DFT results

- GaN(0001) with three F for every four top Ga atoms and adsorbed SiCl$_4$, undissociated, 0.95 molecules/nm²: RPBE-D3//r2SCAN+rVV10 (remark: not checked against measurements; partly dissociated, with a bond stretched by over 18%; the slab has an unscreened polarization field; at best metastable, as a reacted form is lower in r2SCAN+rVV10; a bond of the surface opens) adsorption energy, defined as E(adsorbate/surface) − E(surface) − E(free adsorbate) -0.71 eV
- the gas-phase reaction Se(OEt)2 → Se(OEt) + OEt: a collision-limit estimate on CCSD(T)//PBE0-D3(BJ) (remark: not checked against measurements) log10 of the upper-bound first-order rate constant (s⁻¹) in the high-pressure limit at 200 °C -6.9, log10 of the upper-bound first-order rate constant (s⁻¹) in the high-pressure limit at 300 °C -2.2, log10 of the upper-bound first-order rate constant (s⁻¹) in the high-pressure limit at 400 °C 1.2
- non-crystalline Al$_2$O$_3$ with 7.2 surface OH groups per square nanometer, MoCl5 adsorbed on a full inhibitor layer of (dimethylamino)trimethylsilane (bound by SiMe3(NMe2) + H* → SiC3H9* + C2H7N; 2.7 per nm²), less one molecule per cell,, 1.11 nm² surface unit cell: HSE06-D3(BJ)//r2SCAN+rVV10 (remark: not checked against measurements; one patch of a glass that a learned potential made; the slab has a lower form) molecular ΔE$_{ads}$ (negative for binding) -1.56 eV
- Si(100)-(2×1):OH,H (one pair per dimer, OH confined to one side of the dimer row), reaction O-H* + SiMe3(NMe2) → O-SiMe3* + HNMe2 (SiMe3(NMe2) = (dimethylamino)trimethylsilane), 1.18 nm² surface unit cell: r2SCAN+rVV10 H–N separation at the saddle point for the bond that forms 1.03 Å, Si–O separation at the saddle point for the bond that forms 2.25 Å, O–H separation at the saddle point for the bond that breaks 1.76 Å, Si–N separation at the saddle point for the bond that breaks 1.92 Å, lower limit on the imaginary-mode wavenumber at the TS 110 1/cm, zero-point correction to the TS energy referenced to the separated reactants 0.13 eV
- zinc-blende AlAs in F$\bar{4}$3m, W$_{Al}$ center, defect charge +1, spin moment 2 μ$_B$, concentration 1·10²⁰ cm⁻³, neglecting scattering by free electrons and holes: PBEsol (partly with r2SCAN force constants) + T-matrix and Boltzmann transport (remark: the same calculation in r2SCAN missed its lab check on dopants that give free carriers; the defect's scattering is probably a little low; leaves out scattering by the defect's spin or reorientation) k$_L$ (T = 200 K) 32.7 W/m-K, k$_L$ (T = 400 K) 19.9 W/m-K, k$_L$ (T = 600 K) 14.4 W/m-K
- cubic Y$_2$O$_3$ in Ia$\bar{3}$, K$_{Y}$ center, site 8a, first coordination shell 6 × O, average site–O distance 2.28 Å: DD-RSH-CAM minimum K–O interatomic distance in charge state -2 2.59 Å, distance of the K atom from the lattice site, charge -2 0.00 Å
- O vacancy near the interface of Hf$_{0.5}$Zr$_{0.5}$O$_2$/SiO$_2$ on Si(001), 0.1 Å into the amorphous Hf0.5Zr0.5O2 from interface 2, the first interface of SiO2 with Hf0.5Zr0.5O2, total charge 0, reaction: the O vacancy + H2 → 2 H on its cations: HISS + transition-state theory with a kT/h prefactor (remark: one path at one site in one model; an end point may not be fully relaxed; not checked against measurements) order of magnitude, log10(k/s⁻¹), of the forward rate with zero-point vibrational energy correction at 125 °C 10.3, order of magnitude, log10(k/s⁻¹), of the forward rate with zero-point vibrational energy correction at 400 °C 11.6, log10 of the backward rate constant in s⁻¹, including ZPE correction, at 125 °C -15.1, log10 of the backward rate constant in s⁻¹, including ZPE correction, at 400 °C -3.4
- OH-terminated anatase TiO$_2$(001) (4.7 terminal OH nm⁻²): HSE06 ΔSCF on r2SCAN+rVV10 geometries (remark: the real surface's full reconstruction is left out; its calibration, in a metal, may not carry over) Ti 2p3/2 core-level binding energy of an interior atom about 5 Å below the surface (relative to vacuum, calibrated against one experimental peak) 463.84 eV
- an isolated pair of neutral Be and Hf atoms, lowest electronic state found, head-on collision, by centre-of-mass energy: scalar-relativistic r2SCAN (remark: not checked against measurements) turning-point distance for a collision energy of 300 eV 0.574 Å, turning-point distance for a collision energy of 1000 eV 0.3829 Å, turning-point distance for a collision energy of 3000 eV 0.2451 Å
- NH$_2$/NH-terminated amorphous Si$_3$N$_4$ (4.3 NH$_2$/nm², 4.3 NH/nm²), MoCl5 adsorbed on a full inhibitor layer of HCOOH (bound by HCOOH + NH2* → CHO2* + NH3; 4.3 per nm²), less one molecule per cell,, 1.16 nm² surface unit cell: transition-state theory on r2SCAN+rVV10 (remark: not checked against measurements; one patch of a glass that a learned potential made; the slab has a lower form; with estimated vibrations) Arrhenius activation energy of molecular desorption at 400 °C 1.28 eV, base-10 logarithm of the Arrhenius A factor for non-dissociative desorption in s⁻¹ at 400 °C 17.6, log10(k$_{des}$/s⁻¹) for molecular desorption at 250 °C 5.3, log10(k$_{des}$/s⁻¹) for molecular desorption at 400 °C 8.1, log10(k$_{des}$/s⁻¹) for molecular desorption at 550 °C 9.8
- gas-phase dissociative ionization e⁻ + Me2NNH2 → NMe2 + NH2⁺ + 2 e⁻, parent molecule: 1,1-dimethylhydrazine: r2SCAN-D4//ωB97X-D3(BJ) thermochemical onset at 0 K 13.32 eV
- the second transition state in the aqueous cleavage of the Si-Si bond of Si(OH)3-SiH3 (a cluster model of silicon) by OH⁻, 4 further explicit waters, etchant at 1 mol/L, associative path; at this point: Si-Si breaks and H transfer: ωB97M-V/SMD//B3LYP-D4 Wiberg bond order between the central Si and the leaving Si 0.39, IAO charge on the central Si atom 1.78 e, IAO partial charge of the leaving silicon atom -0.17 e